At the one-shot HSE06 on r2SCAN+rVV10 orbitals and geometries level, a free-standing (112) film of 8 cation layers cut from tetragonal (P42/nmc) Hf0.5Zr0.5O2 (indexed on a 3.6 × 3.6 × 5.2 Å cell, Hf and Zr in alternate planes, 2×1 cell, bare) (remark: not checked against measurements) shows a ΔE_bulk of the parent phase relative to the m-phase (P21/c) of 125.9 meV per cation. At the LDA on r2SCAN+rVV10 geometries level, a free-standing (111) film of 5 cation layers cut from polar orthorhombic (Pca21) HfO2 (polar axis c, with 1 × (O replaced by 2 Cl) on each face per 45 Å² cell) (remark: not checked against measurements) shows a ΔE_bulk of the parent phase relative to the m-phase (P21/c) of 48.6 meV per cation and a vacuum level difference between the polar faces (positive minus negative) of -1.83 eV. According to PBEsol on r2SCAN+rVV10 geometries, a freestanding (101)-oriented ZrO₂ thin film 8 cation layers thick, cut from the ferroelectric orthorhombic Pca2_1 phase (polar axis along c, each face with 3 extra O in peroxide form per 37 Å² surface cell) (remark: not checked against measurements) has a ΔE_bulk of the parent phase relative to the m-phase (P21/c) of 52.3 meV per cation and a vacuum level difference between the polar faces (positive minus negative) of -1.81 eV.